First-principles data

We ran HSE06 on the interfacial Si hop in Si(110)/SiO₂ (model B, path O-Si⁴⁺-O around site 8, θ(Si-O-Si) = 129°, 139°) and found that its formation energy referenced to the atom in crystalline Si is 4.16 eV.